Simulation summary

With DFT-PBE, we obtain for cubic MoBaO₃ (pressure: 15 GPa) a DOS near EF (about ±0.2 eV) of 0.352 states/eV per atom.